First-principles data

crystal, space group, case, theory, computed largest energy gap near the Fermi level [eV], computed energy separation between the highest filled and lowest empty states [eV]
CdIn2GeO6, #146, "neutral H interstitial defect (H_{i}), supercell of 40 atoms", hybrid DFT (HSE06), 2.409, 0.000
Ca3MgO4, #65, "Se dopant on an O site (SeO) (next to 5 Ca and 1 Mg), 1/16 substitution", hybrid DFT (HSE06), 4.621, 4.621
Mg2Zn5CdSe8, #111, pair in the middle configuration, r2SCAN+D4, 2.075, 2.075
ScIn4GaN6, Cm, -, DFT (PBEsol), 0.571, 0.571